Computed values

We ran ωB97X-D3(BJ) on gaseous CoMe(CO)4⁺ (doublet, cation of: tetracarbonyl(methyl)cobalt) and found that its shortest Co–C bond length (central atom to ligand) is 1.897 Å, its longest centre–ligand distance r_max(Co–C) is 2.005 Å, its min ∠C-Co-C is 83 degrees and its largest angle subtended at Co by two C atoms is 171 degrees.
When gaseous CoCp(C2H4)2 (name: (cyclopentadienyl)bis(ethylene)cobalt) is calculated with ωB97X-D3(BJ), the shortest Co–C bond length (central atom to ligand) is 2.014 Å, the longest centre–ligand distance r_max(Co–C) is 2.110 Å, the C2H4-Co-C2H4 angle is 99 degrees and the C2H4-Co-Cp angle is 131 degrees.
We ran PBE0-D3(BJ) on gaseous CoCp(CO)(py) (py: pyridine) (remark: a ground state's spin is unsure) and found that its shortest Co-C distance, centre to ligand is 1.787 Å, its maximum Co-C distance between the central atom and its ligands is 2.264 Å, its Co-N bond length (central atom to ligand) is 2.159 Å, its intrinsic atomic orbital (IAO) charge of the central Co atom is 0.86 e and its QTAIM charge on the central Co is 0.79 e.
We ran PBE0-D3(BJ) on gaseous CoCp(CO)(SMe2) (remark: a ground state's spin is unsure) and found that its shortest Co-C distance, centre to ligand is 1.703 Å, its maximum Co-C distance between the central atom and its ligands is 2.091 Å, its Co-S bond length (central atom to ligand) is 2.140 Å, its intrinsic atomic orbital (IAO) charge of the central Co atom is 0.53 e and its QTAIM charge on the central Co is 0.53 e.
We ran ωB97X-D3(BJ) on gaseous CoMe(CO)4 (name: tetracarbonyl(methyl)cobalt) and found that its shortest Co–C bond length (central atom to ligand) is 1.808 Å, its longest centre–ligand distance r_max(Co–C) is 2.038 Å, its min ∠C-Co-C is 84 degrees and its largest angle subtended at Co by two C atoms is 180 degrees.
We ran ωB97X-D3(BJ) on gaseous CoCp(C2H4)⁺ (quartet, cation of: (cyclopentadienyl)(ethylene)cobalt) and found that its shortest Co–C bond length (central atom to ligand) is 2.113 Å, its longest centre–ligand distance r_max(Co–C) is 2.262 Å and its C2H4-Co-Cp angle is 148 degrees.
When gaseous CoCp(CO) (name: carbonyl(cyclopentadienyl)cobalt) is calculated with ωB97X-D3(BJ), the shortest Co–C bond length (central atom to ligand) is 1.804 Å, the longest centre–ligand distance r_max(Co–C) is 2.221 Å and the angle between the Co–C bond and the Co–Cp centroid vector is 137 degrees.
We ran ωB97X-D3(BJ) on gaseous CoCp(C2H4)2⁻ (doublet, anion of: (cyclopentadienyl)bis(ethylene)cobalt) and found that its shortest Co–C bond length (central atom to ligand) is 2.050 Å, its longest centre–ligand distance r_max(Co–C) is 2.430 Å, its C2H4-Co-C2H4 angle is 105 degrees, its smallest C2H4-Co-Cp angle is 126 degrees and its largest C2H4-Co-Cp angle is 129 degrees.
When gaseous CoCp(CO)(PEt3) is calculated with PBE0-D3(BJ), the shortest Co-C distance, centre to ligand is 1.693 Å, the maximum Co-C distance between the central atom and its ligands is 2.092 Å, the Co-P bond length (central atom to ligand) is 2.121 Å, the intrinsic atomic orbital (IAO) charge of the central Co atom is 0.50 e and the QTAIM charge on the central Co is 0.43 e.
We ran PBE0-D3(BJ) on gaseous CoCp2 (remark: a ground state's spin is unsure) and found that its shortest Co-C distance, centre to ligand is 2.072 Å, its maximum Co-C distance between the central atom and its ligands is 2.133 Å, its intrinsic atomic orbital (IAO) charge of the central Co atom is 0.94 e and its QTAIM charge on the central Co is 0.75 e.
When gaseous CoCp(C2H4) (name: (cyclopentadienyl)(ethylene)cobalt) is calculated with ωB97X-D3(BJ), the shortest Co–C bond length (central atom to ligand) is 2.000 Å, the longest centre–ligand distance r_max(Co–C) is 2.301 Å and the C2H4-Co-Cp angle is 147 degrees.
We ran ωB97X-D3(BJ) on gaseous Co(allyl)(CO) (name: (allyl)(carbonyl)cobalt) and found that its shortest Co–C bond length (central atom to ligand) is 1.807 Å, its longest centre–ligand distance r_max(Co–C) is 2.189 Å and its C-Co-allyl angle is 143 degrees.
When gaseous Co(CH2CHCH2)(CO)3 is calculated with PBE0-D3(BJ), the shortest Co-C distance from centre to ligand is 1.755 Å, the maximum Co-C bond length (center to ligand) is 2.07 Å, the intrinsic atomic orbital charge of the central Co atom is 0.68 e and the q_Bader of the central Co is 0.58 e.
When gaseous Co(MeCp)⁻ (quartet, anion of: (methylcyclopentadienyl)cobalt) is calculated with ωB97X-D3(BJ), the shortest Co–C bond length (central atom to ligand) is 2.205 Å and the longest centre–ligand distance r_max(Co–C) is 2.215 Å.
We ran ωB97X-D3(BJ) on gaseous CoCp(PH3) (name: (cyclopentadienyl)(phosphine)cobalt) and found that its shortest Co–C bond length (central atom to ligand) is 2.121 Å, its longest centre–ligand distance r_max(Co–C) is 2.217 Å, its d(Co–P) is 2.169 Å and its cyclopentadienyl–cobalt–phosphorus angle is 138 degrees.
When gaseous Co(CO)2(NO)(NCMe)⁺ (doublet, cation of: (acetonitrile)dicarbonyl(nitrosyl)cobalt) is calculated with ωB97X-D3(BJ), the shortest Co–C bond length (central atom to ligand) is 1.949 Å, the longest centre–ligand distance r_max(Co–C) is 1.972 Å, the shortest Co–N bond length (central atom to ligand) is 1.823 Å, the longest centre–ligand distance r_max(Co–N) is 2.006 Å, the C–Co–C angle is 99 degrees and the minimum C-Co-N angle is 101 degrees.
When gaseous CoCp(NH3) (name: ammine(cyclopentadienyl)cobalt) is calculated with ωB97X-D3(BJ), the shortest Co–C bond length (central atom to ligand) is 2.132 Å, the longest centre–ligand distance r_max(Co–C) is 2.188 Å, the d(Co–N) is 2.043 Å and the cyclopentadienyl–cobalt–nitrogen angle is 160 degrees.
We ran PBE0-D3(BJ) on gaseous CoCp(chd) (chd: 1,3-cyclohexadiene) and found that its shortest Co-C distance, centre to ligand is 1.953 Å, its maximum Co-C distance between the central atom and its ligands is 2.098 Å, its intrinsic atomic orbital (IAO) charge of the central Co atom is 0.85 e and its QTAIM charge on the central Co is 0.66 e.
We ran ωB97X-D3(BJ) on gaseous Co(MeCp)(CO)2⁻ (doublet, anion of: dicarbonyl(methylcyclopentadienyl)cobalt) and found that its shortest Co–C bond length (central atom to ligand) is 1.784 Å, its longest centre–ligand distance r_max(Co–C) is 2.372 Å, its C–Co–C angle is 98 degrees, its smallest C-Co-MeCp angle is 130 degrees and its largest C-Co-MeCp angle is 132 degrees.